Calculated properties

Calculations on a neutral As vacancy in orthorhombic AsCa2MgP (space group No. 36) (30-atom host supercell, chemical potentials taken from the elemental phases) with r2SCAN yield an energy of formation of 4.43 eV. With PBEsol, we obtain for a neutral Cu vacancy in Y3PdCu2 (space group P4/mmm) (24-atom cell, from the pure elements) an energy of formation of 1.01 eV. With r²SCAN+SOC, we obtain for a neutral Hf vacancy (site 3 of 3) in monoclinic Hf3S6Se2Zr (space group No. 6) (24-atom host supercell, chemical potentials taken from the elemental phases) (remark: doubtful: it includes the strain energy of another functional's geometry) an energy of formation of 7.17 eV. Calculations on a neutral Se-on-S antisite (site 1 of 3) in Pt4S3Se4Te (space group Cm) (24-atom cell, from the pure elements) with r²SCAN+rVV10 yield an energy of formation of 0.03 eV. Calculations on a neutral Na vacancy (site 2 of 2) in monoclinic AcBiNa2Se4 (space group No. 10) (32-atom host supercell, chemical potentials taken from the elemental phases) with HSE06 (remark: doubtful: it includes the strain energy of another functional's geometry) yield an energy of formation of 3.10 eV. Calculations on a neutral Ca-on-Pt antisite in Ca2Pt3Cu (space group R-3m) (24-atom cell, from the pure elements) with HSE06 (remark: doubtful: it includes the strain energy of another functional's geometry) yield an energy of formation of 2.57 eV. Calculations on neutral antisite Zn on the Ba sublattice in double perovskite Ba2O6UZn (30-atom host supercell, chemical potentials taken from the elemental phases) with r2SCAN yield an energy of formation of 5.09 eV. Calculations on a neutral Ga vacancy (site 1 of 2) in In4Ga2AlAs7 (space group Cm) (42-atom cell, from the pure elements) with HSE06 (remark: doubtful: it includes the strain energy of another functional's geometry) yield an energy of formation of 3.71 eV. With r2SCAN, we obtain for neutral antisite Cu on the Sn sublattice (site 2 of 2) in tetragonal CuPd12Sn3 (space group No. 123) (32-atom host supercell, chemical potentials taken from the elemental phases) an energy of formation of 1.77 eV. With r²SCAN+SOC, we obtain for a neutral Al vacancy (site 1 of 4) in Sr3CaAl8 (space group Cm) (36-atom cell, from the pure elements) (remark: doubtful: it includes the strain energy of another functional's geometry) an energy of formation of 1.37 eV. With r2SCAN, we obtain for neutral antisite Pd on the As sublattice in orthorhombic As2BiPd7 (space group No. 69) (30-atom host supercell, chemical potentials taken from the elemental phases) an energy of formation of 1.86 eV. With WC, we obtain for a neutral Al vacancy (next to 8 Al, 1 Nb and 3 Ti) in TiNbAl6 (space group C2/m) (24-atom cell, from the pure elements) (remark: doubtful: it includes the strain energy of another functional's geometry) an energy of formation of 2.81 eV. Calculations on a neutral O vacancy (next to 1 In and 1 Sb) in trigonal Ba3InO9Sb2 (space group No. 164) (45-atom host supercell, chemical potentials taken from the elemental phases) with r2SCAN (remark: doubtful) yield an energy of formation of 3.66 eV. With SOGGA, we obtain for a neutral Ga-on-Sb antisite (next to 4 Ga) in GaAlAsSb (space group P3m1) (36-atom cell, from the pure elements) (remark: doubtful) an energy of formation of 0.95 eV. Calculations on a neutral Cd vacancy in monoclinic AgCdKS2 (space group No. 13) (30-atom host supercell, chemical potentials taken from the elemental phases) with r²SCAN+SOC (remark: doubtful: it includes the strain energy of another functional's geometry) yield an energy of formation of 2.86 eV. With SevenNet-l3i5 (machine-learned potential), we obtain for a neutral O vacancy (site 2 of 4) in monoclinic NbO8Sc2Ta (space group No. 5) (24-atom host supercell, chemical potentials taken from the elemental phases) an energy of formation of 5.34 eV.